{"formula": "zinc-blende gallium monoarsenide", "case": "vanadium at the Ga position, neutral defect with 2 unpaired electrons", "xc": "DFT-PBEsol", "remark": "from a small supercell, whose images affect the defect strongly", "distance from V to As (the 4 nearest As) [Å]": 2.43, "stretching force constant between V and As (the 4 nearest As) [eV/Å²]": 7.2}
{"formula": "InGaZnO4 (indium gallium zinc oxide)", "sg": "P2/m", "case": "Ir at the Ga position, ordered cations, ground-state configuration in each charge state", "xc": "hybrid DFT (HSE06)", "remark": "not checked against measurements", "relaxation volume (charge +2, Fermi level at the valence band top) [Å³]": 10.1, "relaxation volume (charge +2, Fermi level at the conduction band bottom) [Å³]": 17.5, "slope of the formation energy with tensile biaxial strain in the (001) plane (charge +2, Fermi level at the valence band top) [meV/%]": 24, "slope of the formation energy with tensile strain under uniaxial stress along [100] (charge +2, Fermi level at the valence band top) [meV/%]": -14}
{"formula": "Ni2TaAl", "sg": "Fm-3m", "case": "r2SCAN structure", "xc": "r²SCAN + spin-orbit coupling + Boltzmann transport with a constant mean free path", "remark": "the same calculation in r2SCAN missed its lab check; the lattice has imaginary phonons at 295 K in one or more functionals", "ordinary weak-field Hall coefficient at 295 K (negative if electron-like) [×10⁻¹⁰ m³/C]": 2.79}
{"formula": "m-ZrO2 (-101) slab in vacuum (P21/c, 8 cation layers)", "case": "clean film held at -3% biaxial lattice strain", "xc": "r²SCAN on r²SCAN+rVV10 geometries", "remark": "not checked against measurements", "surface energy (mean of both faces, relative to the equally strained crystal) [J/m²]": 1.40, "energy relative to the bulk monoclinic (P21/c) phase without strain [meV per cation]": 430.6, "energy of the equally strained crystal that it was cut from relative to the bulk monoclinic (P21/c) phase without strain [meV per cation]": 67.0, "magnitude of the difference between its faces' vacuum levels [eV]": 0.00}
{"formula": "perovskite SrTiO3 with 1 Hf for Ti in 4 formula units", "case": "(001) film clamped to the lattice of SrMoO3, space group P1, pseudocubic axes a ≤ b, single domain at 0 K and fixed strain", "xc": "DFT (LDA)", "remark": "the same calculation in r2SCAN+rVV10 missed its lab check; for one orientation of the dopants; the cell is polar, so this may be a frozen ferroelectric's response; omits the quantum motion that keeps real SrTiO3 non-polar", "mean static permittivity": 84.1, "static permittivity normal to the film": 63.1, "static permittivity along a": 85.6, "static permittivity along b": 104, "static permittivity along c": 63.1}
{"formula": "CH2C(CH)OH* → CH2COH* + CH* on Ir(111)", "xc": "harmonic transition-state theory on rev-vdW-DF2", "remark": "this method missed its lab check on barriers", "log10 of the forward rate constant in s⁻¹ (200 °C)": 7.5, "log10 of the forward rate constant in s⁻¹ (300 °C)": 8.4, "log10 of the forward rate constant in s⁻¹ (400 °C)": 9.1, "log10 of the backward rate constant in s⁻¹ (300 °C, per site at unit coverages)": 3.6}
{"formula": "(0001) surface of AlN, three quarters of its topmost aluminum atoms capped by NH2 and the remainder by NH3, after exchanging 6.0 NH2 per square nanometer for bromine", "case": "removal of one surface atom as AlBr3(g), A = 1.00 nm² per surface cell", "xc": "HSE06//r²SCAN+rVV10", "remark": "not checked against measurements; a rebuilt layer, which a real surface needn't reach; an upper bound; the polar slab has an unscreened field", "removal energy (at the easiest site found, with any ligands taken from the surface) [eV]": 2.97}
{"formula": "tetragonal SrTiO3", "sg": "I4/mcm", "case": "Al on Ti's site, charge +1, spin 1, about C1 symmetry", "xc": "hybrid DFT (HSE06)", "remark": "some of the distortion may be the host's own", "net spin on all the Al atoms [electrons]": -0.02, "net spin on all the O atoms [electrons]": 2.12, "net spin on all the Sr atoms [electrons]": -0.02, "net spin on all the Ti atoms [electrons]": -0.08}
{"formula": "bare Mo(110)", "case": "reaction [C4H7O]* + Hf(NMe2)4 → NMe2* + [C4H7O]Hf(NMe2)3* (Hf(NMe2)4 = tetrakis(dimethylamido)hafnium) at a full inhibitor layer of butanal (bound by butanal → C4H7O* + ½ H2; 5.9 per nm²), 1.54 nm² cell", "xc": "rev-vdW-DF2//r²SCAN+rVV10", "remark": "not checked against measurements; from a constrained structure, not a true saddle", "transition-state energy (relative to the separated reactants) [eV]": 5.54, "activation barrier (from the adsorbed state) [eV]": 6.06}
{"formula": "an isolated pair of neutral Br and Hg atoms", "case": "lowest electronic state found", "xc": "scalar-relativistic r²SCAN", "highest occupied orbital energy (2.4 Å apart) [eV]": -6.28}
{"formula": "V_O in a-Ga-Zn-O (Ga:Zn = 5:1)", "case": "averaged over sites", "xc": "DFT (r2SCAN)", "remark": "a learned potential made the glass; not checked against measurements", "lowest single-hop barrier (charge +2, the vacancy moves) [eV]": 0.72}
{"formula": "amorphous oxide with a metal composition of In:Ga:Zn = 2:3:1", "case": "In atom (with a share of the trapped electrons; neighbours O at 2.19, 2.21, 2.35 and 2.39 Å; nearest metal Ga at 2.83 Å; 3.14 Å from the defect) at interstitial H (charge -1; as a hydroxyl; nearest metals Ga at 2.5 Å, Ga at 2.6 Å, Ga at 2.6 Å, In at 2.9 Å and In at 2.9 Å)", "xc": "DFT (r2SCAN)", "remark": "such values missed their lab check, which had only other elements; a learned potential made the glass; it may ionize in a larger cell; metals trap two of the electrons, and in HSE06 such forms are almost never as stable as charge +1; the sign means little, as η is near 1", "quadrupole coupling C_Q of ¹¹⁵In [MHz]": 283, "field-gradient asymmetry η": 0.96}